[r²SCAN on HSE06 geometries] quartz (SiO2) (P3221, trigonal), substitutional aluminum impurity at the silicon site neighboring a substitutional gallium impurity at the silicon site, charge -1, spin 1/2, about C1 symmetry, nucleus: O with 1 Si at 1.58 Å and 1 Al at 1.71 Å, 2.71 Å from the atom with the most spin (remark: in a test radical the isotropic part was over 25% off the all-electron value): a_iso(¹⁷O) = -12.2 MHz, anisotropic part b of the ¹⁷O hyperfine interaction (A∥ = a_iso + 2b) = -10.1 MHz
[r²SCAN on HSE06 geometries] monoclinic HfO2 (P21/c, monoclinic), substitutional magnesium impurity at the hafnium site neighboring a substitutional niobium impurity at the hafnium site, charge 0, spin 1/2, about C1 symmetry, nucleus: O with 1 Mg at 2.17 Å and 2 Hf at 2.17 to 2.23 Å, with the most spin (remark: this charge is never the stable one; in a test radical the isotropic part was over 25% off the all-electron value): a_iso(¹⁷O) = -89.5 MHz, anisotropic part b of the ¹⁷O hyperfine interaction (A∥ = a_iso + 2b) = -115 MHz
[PBEsol on HSE06 geometries] hexagonal La2O3 (P-3m1, trigonal), substitutional nitrogen impurity at the oxygen site neighboring a substitutional nitrogen impurity at the oxygen site, charge +1, spin 1/2, on the O site with 6 La at a mean 2.73 Å and the O site with 4 La at a mean 2.39 Å, about Cs symmetry, nucleus: O with 4 La at 2.36 to 2.46 Å, 4.8 Å from the atom with the most spin (remark: this charge is never the stable one): a_iso(¹⁷O) = -2.98 MHz, anisotropic part b of the ¹⁷O hyperfine interaction (A∥ = a_iso + 2b) = -0.94 MHz, ¹⁷O quadrupolar coupling constant CQ = -0.54 MHz, Voronoi spin population of the atom = 0.006 electrons
[r²SCAN on HSE06 geometries] periclase (MgO), substitutional titanium impurity at the magnesium site neighboring hydrogen in an interstitial position, charge 0, spin 1/2, about Cs symmetry, nucleus: O with 5 Mg at 2.00 to 2.25 Å, 1 H at 2.01 Å and 1 Ti at 2.18 Å, 2.18 Å from the atom with the most spin (remark: in a test radical the isotropic part was over 25% off the all-electron value): a_iso(¹⁷O) = 1.88 MHz, anisotropic part b of the ¹⁷O hyperfine interaction (A∥ = a_iso + 2b) = -5.06 MHz
[PBEsol on HSE06 geometries] θ-Al2O3, substitutional magnesium impurity at the aluminum site neighboring a substitutional silicon impurity at the aluminum site, charge +1, spin 1/2, on the Al site with 4 O at a mean 1.77 Å and the Al site with 6 O at a mean 1.93 Å, about C1 symmetry, nucleus: O with 3 Al at 1.77 to 1.88 Å, 2.6 Å from the atom with the most spin (remark: HSE06, which gave the structure, may spread the hole too far): a_iso(¹⁷O) = -8.50 MHz, anisotropic part b of the ¹⁷O hyperfine interaction (A∥ = a_iso + 2b) = -12.7 MHz, ¹⁷O quadrupolar coupling constant CQ = 3.08 MHz, Voronoi spin population of the atom = 0.079 electrons
[r²SCAN on HSE06 geometries] rutile GeO2 (P42/mnm), Cr on Ge's site, charge 0, spin 1, about D2h symmetry, nucleus: O with 3 Ge at 1.88 to 1.91 Å, 3.92 Å from the atom with the most spin, mean of 8 alike (remark: in a test radical the isotropic part was over 25% off the all-electron value): a_iso(¹⁷O) = -0.41 MHz, anisotropic part b of the ¹⁷O hyperfine interaction (A∥ = a_iso + 2b) = -0.11 MHz
[DD-PBE0 on HSE06 geometries] 4H-SiC, substitutional sulfur impurity at the carbon site neighboring oxygen in an interstitial position, 4H polytype, charge +1, spin 1/2, on the quasi-cubic site of C, about C1 symmetry, nucleus: O with 3 Si at 1.67 to 1.78 Å, part of the defect, 2.1 Å from the atom with the most spin (remark: this charge is never the stable one): a_iso(¹⁷O) = -83.6 MHz, anisotropic part b of the ¹⁷O hyperfine interaction (A∥ = a_iso + 2b) = -20.0 MHz, ¹⁷O quadrupolar coupling constant CQ = 4.66 MHz, Voronoi spin population of the atom = 0.118 electrons
[DD-PBE0 on HSE06 geometries] HfZrO4 (Pc), Mg on Hf's site next to Ta on Hf's site, polar orthorhombic phase, Hf and Zr in alternate (001) planes, charge 0, spin 1/2, about C1 symmetry, nucleus: O with 1 Mg at 2.10 Å, 1 Hf at 2.27 Å and 1 Zr at 2.28 Å, with the most spin: a_iso(¹⁷O) = -44.4 MHz, anisotropic part b of the ¹⁷O hyperfine interaction (A∥ = a_iso + 2b) = -126 MHz, ¹⁷O quadrupolar coupling constant CQ = -14.5 MHz, Voronoi spin population of the atom = 0.852 electrons
[HSE06 hybrid DFT] anatase TiO2, substitutional chromium impurity at the titanium site, charge -1, spin 3/2, about D2d symmetry, nucleus: O with 2 Ti at 1.90 to 1.91 Å and 1 Cr at 1.98 Å, 1.98 Å from the atom with the most spin, mean of 2 alike: a_iso(¹⁷O) = 1.61 MHz, anisotropic part b of the ¹⁷O hyperfine interaction (A∥ = a_iso + 2b) = 1.26 MHz, ¹⁷O quadrupolar coupling constant CQ = 2.02 MHz, electric field gradient asymmetry parameter = 0.09, Voronoi spin population of the atom = 0.016 electrons, integrated s spin density inside the atomic PAW sphere = -0.001 electrons
[DD-PBE0 on HSE06 geometries] tetragonal rutile SnO2, substitutional osmium impurity at the tin site, charge +1, spin 3/2, about D2h symmetry, nucleus: O with 1 Os at 1.96 Å and 2 Sn at 2.11 to 2.13 Å, 1.96 Å from the atom with the most spin, mean of 4 alike: a_iso(¹⁷O) = -2.88 MHz, anisotropic part b of the ¹⁷O hyperfine interaction (A∥ = a_iso + 2b) = -4.61 MHz, ¹⁷O quadrupolar coupling constant CQ = 6.12 MHz, Voronoi spin population of the atom = 0.129 electrons
[HSE06 hybrid DFT] monoclinic ZrO2, substitutional calcium impurity at the zirconium site, charge -1, spin 1/2, about C1 symmetry, nucleus: O with 3 Zr at 2.05 to 2.22 Å, 2.68 Å from the atom with the most spin (remark: this charge is never the stable one): a_iso(¹⁷O) = -11.9 MHz, anisotropic part b of the ¹⁷O hyperfine interaction (A∥ = a_iso + 2b) = -9.87 MHz, ¹⁷O quadrupolar coupling constant CQ = -1.49 MHz, electric field gradient asymmetry parameter = 0.78, Voronoi spin population of the atom = 0.056 electrons, integrated s spin density inside the atomic PAW sphere = 0.002 electrons
[HSE06 hybrid DFT] InGaZnO4 (P2/m), W on In's site next to interstitial F, Ga and Zn ordered in rows, charge +1, spin 1/2, on the In site with 6 O at a mean 2.19 Å, about Cs symmetry, nucleus: O with 1 W at 2.02 Å, 1 Zn at 2.08 Å and 2 In at 2.23 to 2.24 Å, 2.02 Å from the atom with the most spin, mean of 2 alike (remark: sensitive to the k-mesh): a_iso(¹⁷O) = -4.84 MHz, anisotropic part b of the ¹⁷O hyperfine interaction (A∥ = a_iso + 2b) = -5.36 MHz, ¹⁷O quadrupolar coupling constant CQ = 1.58 MHz, electric field gradient asymmetry parameter = 0.32, Voronoi spin population of the atom = 0.048 electrons, p contribution to the site's PAW-sphere spin magnetisation = 0.013 electrons